First-principles data

Formula	Symmetry	Case	Theory	Remark	Result
Mg2 S1 Te4 Zn3(11-20) surface	R3m, #160	6.4 Å thin film	HSEsol	-	electron affinity χ 3.3 eV
As3 P3 Sr2	Cm, #8	-	DFT (LDA)	-	mean atomic volume 22 Å3/atom
Al4 Co4 Ru2 Ti1 W1	Pmm2, #25	-	PET-OMat-S (machine-learned potential)	-	mean atomic volume 13 Å3/atom
Ag3 Mg2 Sc2	R-3m, #166	-	DFT-PBEsol	-	B0 66 GPa
Co3 Zn1	P4/mmm, #123	-	DFT-PBEsol	-	C12 103.0 GPa; C13 168.7 GPa; C33 239.3 GPa; C44 135.7 GPa; largest single-site spin moment (m_max) 1.653 μB; Poisson's ratio (Voigt–Reuss–Hill average) 0.308
Pd2 Sc2 Sn1	P4/mbm, #127	-	PET-OMAD-S (machine-learned potential)	-	mean atomic volume 19 Å3/atom
Cu1 Gd1 O2	-	(11-20) surface slab, with a thickness of about 7 Å, orientation given in the ordered crystal's own axes	DFT-r2SCAN	-	electron affinity χ 1.7 eV
CaCrF5	C2/m	Ni substituting for Cr (site 1 of 2), 1 in 4	DFT-HSE06	doubtful	calculated width of the largest electronic gap close to EF 2.814 eV
Y6AsSe5	C2/m	(010) surface, 12.1 Å film	HSE12s	-	E_vac − EF 2.7 eV
IrRh7	Fm-3m	Ni substituting for Ir, 1 in 4	DFT-HSE06	doubtful: it includes the strain energy of another functional's geometry	substitution energy E_sub 0.3 eV
Mg1 Pd3 Sc2	P-3m1, #164	-	DFT-r2SCAN	-	unit-cell edge length a 4.611 Å; c-axis length 11.24 Å; ρ 6.952 g/cm3; nearest-neighbor distance averaged over all atoms 2.786 Å; separation of the closest pair of atoms 2.766 Å
Ni5 Sb2	P-1, #2	Ni-site Au (AuNi) (site 3 of 4), site fraction 1/20	DFT-r2SCAN	doubtful: the cells may differ in a second way, such as a distortion that only some of them made, so their differences needn't come from the stated change	average bond length at the dopant site (11 nearest neighbors) 2.757 Å
Cr3Si-type Ti₃Pt	-	-	SCAN+rVV10	-	DOS near EF (about ±0.4 eV) 1.149 states/eV per atom
C8 Si7 Ti1	Cm, #8	neutral C monovacancy (VC) (site 1 of 8), 32-atom supercell, referenced to the pure elements	DFT-PBEsol	-	formation energy E_f 3.8 eV
Co1 Cu1 Ru2(11-20) surface	P-6m2, #187	3.9 Å thin film	PBEsol+DMFT	-	maximum PM-phase persistent d-shell moment 1.359 μB; largest instantaneous d-shell moment m_inst 1.825 μB; mass enhancement m*/m 2.434
In2Te	P-3m1	Bi substituting for Te, 1 in 9	r2SCAN+SOC	doubtful	DOS near EF (about ±0.4 eV) 0.267 states/eV per atom
Be2ZnCdSi4P8	C2	-	r2SCAN+rVV10	doubtful: it includes the strain energy of another functional's geometry	ΔH_mix relative to BeZnSi₂P₄ (Ama2) and BeCdSi₂P₄ (Ama2) -0.252 meV atom⁻¹
InGa4As4Sb	Cm	(010) surface, 8.2 Å film	DFT-PBEsol	-	calculated minimum direct band gap 1.046 eV
Sc2S3	P-3m1	sheet, 3 layers	HSE06+D3	-	electron band mass 0.72 m₀
Hf2Ta3	C2/m	(001) surface, 11.6 Å film	DFT-PBEsol	-	E_vac − EF 3.5 eV
C4 Hf2 Si1 Zr1(11-20) surface	P3m1, #156	3.5 Å thin film	DFT-PBEsol	-	specific surface energy 1.7 J m-2
F6 Sn1 Sr1	R-3m, #166	-	DFT-HSE06	-	unit-cell edge length a 7.314 Å; c-axis length 7.308 Å; ρ 4.713 g/cm3; nearest-neighbor distance averaged over all atoms 2.060 Å; average bond length from Sr to its 12 closest atoms 2.777 Å
Br1 I1 Li2	Cm, #8	Br-site Se (SeBr) (site 1 of 2), site fraction 1/12	DFT-HSE06	-	substitution energy E_sub 2.7 eV
Cu1 In1 Mg1 Ti1(110) surface	P4mm, #99	10.7 Å thin film	r2SCAN+rVV10	-	specific surface energy 1.4 J m-2
Ge6 Hf1 Mn6	P6/mmm, #191	-	DFT-r2SCAN	-	unit-cell edge length a 5.096 Å; c-axis length 8.130 Å
Cd1 Li3 Rb3 S6 Zn2	F222, #22	-	DFT-PBEsol	-	formation enthalpy -1.1 eV per atom
Ca1 La2 Zn1	P4/mmm, #123	neutral La on the Ca site (LaCa), 32-atom supercell, referenced to the pure elements	PET-OMat-S (machine-learned potential)	-	formation energy E_f 0.0 eV
Ag1 Nb1 Rb2 S4	Fddd, #70	-	DFT-HSE06	-	calculated electronic band gap 3.2 eV
Al1 Hf1 Pd6	P4/mmm, #123	Pd-site Ni (NiPd) (next to 4 Hf and 8 Pd), site fraction 1/24	r2SCAN+rVV10	-	substitution energy E_sub 0.7 eV
Nb1 Ni1 P2(11-20) surface	P6₃/mmc, #194	8.4 Å thin film	DFT-r2SCAN	-	nearest-neighbor distance averaged over all atoms 2.281 Å; distance between the top and bottom atomic planes of the slab 6.814 Å; separation of the closest pair of atoms 2.166 Å
chromium tetraphosphide (CrP₄)	C2/c, #15	-	PET-OMat-S (machine-learned potential)	-	formation enthalpy -0.3 eV per atom
Al2 Fe3	Fdd2, #43	-	PBEsol+DMFT	-	maximum PM-phase persistent d-shell moment 1.318 μB; largest instantaneous d-shell moment m_inst 2.090 μB; mass enhancement m*/m 2.925